D023 Pd3In
functional: DFT-LDA
remark: doubtful: the average over energy may be far from the value at the Fermi level itself, and can even change the other way
near-Fermi-level density of states (DOS, window half-width ≈ 0.2 eV): 0.443 states/eV per atom